Simulation summary

Compound  Case  Method  Remark  Result
the reaction CH3CH2I* → C2H5* + I* on Rh(111) precovered with 1.9 (Cp) per nm²  1.57 nm² cell  RPBE//rev-vdW-DF2  -  ETS − E(separately adsorbed products) 1.81 eV
fluorinated monoclinic HfO2(001) with 7.6 × 10¹⁴ bridging F atoms/cm²  N atom (bonded to 2 H and C, and to Hf of the surface; donating an H bond to O) of intact adsorbed aniline, coverage 0.95 per nm²  PBEsol ΔSCF on r2SCAN+rVV10 geometries  not checked against measurements; one of several forms of this termination; the surface is metastable, as it has a lower form  N 1s binding energy minus that of N bonded to 2 H and C in gas-phase aniline 0.56 eV
oxygen interstitial defect in amorphous In-Ga-Zn oxide of metal composition In:Ga:Zn = 2:3:1  at a site where it rests at charge 0 as a peroxide ion, with O bonded to Ga at 1.90 Å, In at 2.16 Å, and O bonded to Ga at 1.94 Å, Zn at 2.18 Å, Fermi level at the conduction band minimum, against ½O2  HISS  a learned potential made the glass; not checked against measurements, and a related check on crystals missed; a single hole may be bound too weakly; one site in one model; includes a lasting rearrangement of the glass  E_form, charge state -1 -0.30 eV
loss of one H atom from adsorbed Hf(NH)Br3 to the Hf/N-terminated HfN(100) surface, leaving HfNBr3* and H*  -  harmonic transition-state theory on r2SCAN+rVV10//rev-vdW-DF2  the same calculation in rev-vdW-DF2 missed its lab check on barriers  log10 of the forward rate constant in s⁻¹ at 200 °C -5.2; log10 of the forward rate constant in s⁻¹ at 300 °C -2.0; log10 of the forward rate constant in s⁻¹ at 400 °C 0.2; log10(k_rev/s⁻¹) at 300 °C, per site at unit coverages -1.6
H2 adsorbed on Al/Ir-terminated IrAl(110) precovered with 3.9 Al per nm²  1.02 nm² cell  r2SCAN+rVV10//rev-vdW-DF2  the same calculation in rev-vdW-DF2 missed its lab check on clean surfaces; it may split as it lands  change in E_ads with respect to the pristine surface (positive = less strongly bound) -0.02 eV
pristine α-Al2O3(0001)  surface Al atom (bonded to 3 O, and to F of the adsorbate; 0.4 Å above the adsorbate-free surface's top heavy atom) beside reacted SF4 (split into F3S (on O) and F (on Al)), coverage 0.73 per nm²  r2SCAN ΔSCF on r2SCAN+rVV10 geometries  its lab check passed, but had no case like this; its calibration, in a metal, may not carry over; other products may be lower  BE(Al 2p3/2) relative to E_vac of the surface prior to adsorption (single-line experimental calibration) 78.03 eV
amorphous In-Zn-O with In:Zn = 5:1  O atom (bonded to 3 In at 2.07 to 2.22 Å), defect-free, quenched sample 4  r2SCAN with semicore states  such values missed their lab check; a learned potential made the glass  ¹⁷O NMR quadrupolar coupling parameter C_Q 5.52 MHz
borosilicate glass with four B to 15 Si (modelled as Si30B8O72)  reaction B-O + HCl → B-Cl + H-O of one molecule with one B-O bond, at one 1.36 Å bond picked as typical, with the attacked B bonded to 3 O, and the leaving O to 1 B and 1 Si at an angle of 143° to the bond  transition-state theory on r2SCAN+rVV10  not checked against measurements; the glass is a bond-switching model; the highest of 2 saddles; no tunnelling or back reaction  log10 of the attempt frequency in s⁻¹ at 25 °C, including the zero-point energy factor 13.0; log10 of the rate constant in s⁻¹ from the pre-reaction complex at 400 °C 4.6; log₁₀ k_eff (effective rate per bond in s⁻¹, equilibrium with 1 bar gas, 400 °C) -2.0; log10 of the attempt frequency in s⁻¹ at 400 °C, including the zero-point energy factor 12.6; log10 of the rate constant in s⁻¹ from the pre-reaction complex at 900 °C 7.8; log₁₀ k_eff (effective rate per bond in s⁻¹, equilibrium with 1 bar gas, 900 °C) 1.2